Computed values

crystal, symmetry, system, functional, surface energy [J/m2]
YZr4N6, #63, (001) face, r²SCAN, 1.78
CaCu4Si3, P4/mmm, (102) surface, r²SCAN, 1.12